amorphous form of InGaZnO4, H atom (neighbours Zn at 1.58 Å (which has 3 O), Ga at 1.96 Å (3 O); nearest O at 2.41 and 2.70 Å) at an O vacancy holding one H (charge -1; as H on metal; the missing O was bonded to 2 Ga and 1 Zn; nearest metals Ga at 1.5 Å, Ga at 1.5 Å, Zn at 2.0 Å, Zn at 3.8 Å and In at 3.8 Å) by r2SCAN meta-GGA (remark: such values missed their lab check, which had only other elements; a learned potential made the glass; metals trap two of the electrons, and in HSE06 such forms are almost never as stable as charge +1) -> ²H quadrupole coupling C_Q (eQV_zz/h) 0.058 MHz, electric-field-gradient (EFG) asymmetry η 0.34
NbP [I41md], free-standing 0.66 nm thick (112) film, 6 atomic layers, unlike faces with the top one Nb-terminated, with 3.4 N atoms/nm² adsorbed in an ordered layer on the top face by RPBE on rescaled r2SCAN geometries (remark: this method missed its lab check on elements' work functions) -> work function Φ averaged over both faces 4.39 eV
Y single atom on a free-standing 1H-MoSe2 monolayer with a single O-for-Se substitution in the top Se layer, adsorbed from above, 81-atom sheet supercell by HSE06+rVV10 on r2SCAN+rVV10 geometries -> top filled electronic level, measured from the vacuum level on the side where the atom sits -4.18 eV, LUMO energy relative to the vacuum level on the atom's side -3.54 eV
Ge-substituted wurtzite ZnO (cation-site fraction 2.08%) with compensating cation vacancies (cation-site fraction 2.08%), fully relaxed, single Zn46GeO48 SQS by r2SCAN+rVV10 (remark: the same calculation in HSE06 missed its lab check) -> calculated Eg (counting any defect levels) 1.10 eV
bare GaN(10-10), P atom (bonded to 3 H, and to Ga of the surface) of intact adsorbed PH3, coverage 1.01 per nm² by r2SCAN+rVV10 -> shortest P–H bond length 1.40 Å, distance from P to its farthest bonded H neighbor 1.42 Å, length of the P-Ga bond to the substrate 2.49 Å, height above the topmost non-hydrogen atom of the adsorbate-free surface 2.1 Å
H-terminated Si(111) (one H per top Si atom) with 5.2 HF per nm² adsorbed, removal of one surface atom as SiF2(g), surface unit cell of 1.15 nm² by RPBE//r2SCAN+rVV10 (remark: not checked against measurements; a rebuilt layer, which a real surface needn't reach; an upper bound) -> lowest removal energy found among the sites, with any ligands supplied by the surface 1.35 eV
reaction 2 Al(CH3)3(g) + 1/2 [NiCl2]2(g) → Ni(s) + 2 Al(CH3)2Cl(g) + 2 CH3(g) by r2SCAN+rVV10//rev-vdW-DF2 (remark: this method missed its lab check, putting depositions too far uphill) -> electronic contribution to the reaction energy 0.26 eV, ΔG at 200 °C with each gas at 1 bar -0.76 eV, ΔG at 300 °C with each gas at 1 bar -0.94 eV, ΔG at 400 °C with each gas at 1 bar -1.12 eV
single B adatom on the Ta(110) surface by r2SCAN+rVV10 -> minimum adatom–Ta distance in the ground-state adsorption geometry 2.14 Å, height above the topmost atom of the clean surface at the most stable adsorption site 0.57 Å, Bader charge at the most stable site -1.45 e, magnitude of the adatom's Hirshfeld magnetic moment (spin only) at the lowest-energy site 0.00 Bohr magnetons
diffusion of the pair of substitutional B and a vacancy on Si sites in bulk C54 TiSi2 by DFT (PBEsol) (remark: the same calculation in r2SCAN missed its lab check) -> activation energy for migration 0.96 eV
layered hexagonal (held flat) AlN with In on 16.7% of the cation sites and Gd on 16.7% of the cation sites, stress-free, one quasi-random Al32In8Gd8N48 cell by DFT (PBEsol) (remark: not checked against measurements) -> energy relative to the wurtzite phase 243.4 meV per formula unit
hydroxylated α-cristobalite SiO2(101) with 4.9 single silanols per nm², reaction O-VO(OiPr)2* → O-VHO(OiPr)* + Me2C=O (β-hydride elimination; following O-H* + VO(OiPr)3 → O-VO(OiPr)2* + iPrOH; the grafted V is bonded to one O of the surface), surface cell area 1.63 nm² by r2SCAN+rVV10 -> transition-state interatomic distance of the V–H bond made in the reaction 1.67 Å, d(C–H) at the TS (bond cleaved) 2.18 Å, d(V–O) at the TS (bond cleaved) 2.11 Å, lower bound on ν‡ (imaginary mode, absolute value) 101 1/cm
hydroxylated α-Al2O3(0001) (15.3 bridging OH/nm²), band of the O-H stretch of OH bonded to two Al (one mode per cell) at the reacting site after the step O-SiMe3* + AlMe3 → O-AlMe2* + SiMe4 (earlier: SiMe3(NMe2) binds at O-H and loses NMe2 as HNMe2), 1.4 nm² supercell by rev-vdW-DF2 (remark: the product may have lower forms) -> mean bond length ⟨r⟩ of the stretching bonds 0.968 Å